DFT results

We ran rev-vdW-DF2 on an ordered monolayer of the thiol C12H26S (R-SH → RS* + H*, R = dodecyl, H* on a surface anion) on bare rutile TiO2(110) (surface density 2.61 molecules per nm², 1 in each cell) (remark: sensitive to the slab's thickness) and found that its gauche defect count of the molecular tails is 0 per cell, its mean number of surface anchoring bonds is 1 per molecule and its bond length between the molecule's anchoring S atom and the substrate Ti is 2.41 Å.
We ran rev-vdW-DF2 on an ordered monolayer of the alkyne C14H26 (R-C≡CH → RCC* + ½ H2, R = dodecyl) on bare Mo(110) substrate (surface density 3.58 molecules per nm², 1 in each cell) and found that its gauche defect count of the molecular tails is 0 per cell, its mean number of surface anchoring bonds is 6 per molecule and its average C–Mo bond length (molecule–surface) is 2.22 Å.
When an ordered monolayer of the thiol C12H23F3S (R-SH → RS* + ½ H2, R = 12,12,12-trifluorododecyl) on bare Cu(100) substrate (surface density 3.94 molecules per nm², 1 in each cell) is calculated with rev-vdW-DF2 (remark: without the metal adatoms that real thiolates bind), the gauche defect count of the molecular tails is 0 per cell, the mean number of surface anchoring bonds is 4 per molecule and the average S–Cu bond length (molecule–surface) is 2.40 Å.
When an ordered monolayer of the amine C10H6F17N (R-NH2 → RNH2*, R = 1H,1H,2H,2H-perfluorodecyl) on unmodified WO3(001) in the monoclinic phase (surface density 3.69 molecules per nm², 2 in each cell) is calculated with rev-vdW-DF2, the gauche defect count of the molecular tails is 0 per cell, the mean number of surface anchoring bonds is 1 per molecule and the average N–W bond length (molecule–surface) is 2.35 Å.
When an ordered monolayer of the sulfonic acid C12H26O3S (R-SO3H → RSO3* + H*, R = dodecyl, H* on a surface anion) on unmodified HfO2(001) in the monoclinic phase (surface density 3.79 molecules per nm², 1 in each cell) is calculated with rev-vdW-DF2, the gauche defect count of the molecular tails is 0 per cell, the mean number of surface anchoring bonds is 3 per molecule and the average O–Hf bond length (molecule–surface) is 2.36 Å.
We ran rev-vdW-DF2 on an ordered monolayer of the sulfonic acid C8H18O3S (R-SO3H → RSO3* + ½ H2, R = octyl) on bare Ru(0001) (3.97 molecules per nm², 1 per cell) and found that its gauche defect count of the molecular tails is 0 per cell, its mean number of surface anchoring bonds is 3 per molecule and its average O–Ru bond length (molecule–surface) is 2.22 Å.
We ran rev-vdW-DF2 on an ordered monolayer of the sulfonic acid C4H10O3S (R-SO3H → RSO3* + H*, R = butyl, H* on a surface anion) on bare Cu2O(111) surface (surface density 4.84 molecules per nm², 3 in each cell) (remark: a non-stoichiometric surface may be more stable; not every molecule is bonded to the surface; protons moved, so the layer isn't quite the equation's product; includes a rearrangement of the surface) and found that its gauche defect count of the molecular tails is 0 per cell, its mean number of surface anchoring bonds is 0.67 per molecule and its average O–Cu bond length (molecule–surface) is 1.90 Å.
We ran rev-vdW-DF2 on an ordered monolayer of the phosphonic acid C11H25O3P (R-PO(OH)2 → RPO3H* + ½ H2, R = undecyl) on bare W(110) substrate (surface density 4.72 molecules per nm², 1 in each cell) and found that its gauche defect count of the molecular tails is 0 per cell, its mean number of surface anchoring bonds is 3 per molecule and its average O–W bond length (molecule–surface) is 2.26 Å.
When an ordered monolayer of the phosphonic acid C12H24F3O3P (R-PO(OH)2 → RPO3H* + H*, R = 12,12,12-trifluorododecyl, H* on a surface anion) on bare α-Al2O3(0001) slab (surface density 3.41 molecules per nm², 2 in each cell) is calculated with rev-vdW-DF2 (remark: protons moved, so the layer isn't quite the equation's product; includes a rearrangement of the surface), the gauche defect count of the molecular tails is 0 per cell, the mean number of surface anchoring bonds is 2 per molecule and the average O–Al bond length (molecule–surface) is 1.81 Å.
When an ordered monolayer of the phosphonic acid C11H25O3P (R-PO(OH)2 → RPO3H* + ½ H2, R = undecyl) on bare Co(0001) substrate (surface density 4.76 molecules per nm², 1 in each cell) is calculated with rev-vdW-DF2, the gauche defect count of the molecular tails is 0 per cell, the mean number of surface anchoring bonds is 3 per molecule and the average O–Co bond length (molecule–surface) is 2.14 Å.
When an ordered monolayer of the carboxylic acid C9H18O2 (R-COOH → RCOO* + ½ H2, R = octyl) on bare Ta(110) substrate (surface density 4.35 molecules per nm², 1 in each cell) is calculated with rev-vdW-DF2 (remark: a carboxylate has bent over, and binds through its carbon too), the gauche defect count of the molecular tails is 0 per cell, the mean number of surface anchoring bonds is 9 per molecule, the average O–Ta bond length (molecule–surface) is 2.32 Å and the average C–Ta bond length (molecule–surface) is 2.50 Å.
When an ordered monolayer of the phosphonic acid C18H39O3P (R-PO(OH)2 → RPO3H* + ½ H2, R = octadecyl) on bare Au(111) (3.92 molecules per nm², 2 per cell) is calculated with rev-vdW-DF2 (remark: without the herringbone reconstruction), the gauche defect count of the molecular tails is 0 per cell, the mean number of surface anchoring bonds is 2 per molecule and the average O–Au bond length (molecule–surface) is 2.30 Å.